rSCAN gives Sr2WReO6 [Fm-3m] (remark: doubtful: it includes the strain energy of another functional's geometry) an E_form of -2.45 eV/atom.
GLLB-SC gives a sheet of SnPtS2Se2 (+2.4% biaxial strain in its plane) (remark: doubtful) an electron band mass of 0.56 m0.
r2SCAN predicts that Ge3Si3N8 [Cc] (at 10 GPa) has a longest Si–X distance (X = first-shell neighbor) of 1.741 Å and a relative change in volume ΔV/V0 of -4.332 %.
PBE predicts that ordered BaHf0.5Zr0.5O3 [Fm-3m] (-1.5% uniaxial strain along [110]) has a calculated direct band gap of 3.219 eV.
PBE gives TiTaMo2 [P4/mmm] an elastic constant C13 of 158.1 GPa, an elastic constant C33 of 268.3 GPa, an elastic constant C44 of 23.38 GPa, a Drude plasma energy ħω_p averaged over directions of 7.521 eV, an in-plane Drude plasma frequency of 7.510 eV and a Drude ħω_p (c-axis component) of 7.542 eV.
r2SCAN gives RbScHf2O6 [Amm2] an E_form of -3.43 eV/atom.
PBE gives SrZrPd4As2 [R-3m] (at 2 GPa) a density of electronic states g(E) within roughly 0.2 eV on either side of the Fermi level of 0.181 states/eV per atom.
LDA gives BaSnZr2O6 [Pmm2] (-3.6% biaxial strain in the (010) plane) an energy difference ΔE with respect to the unstrained lattice of 35.75 meV/atom and an average in-plane normal stress (+ tensile, − compressive) of -11.67 GPa.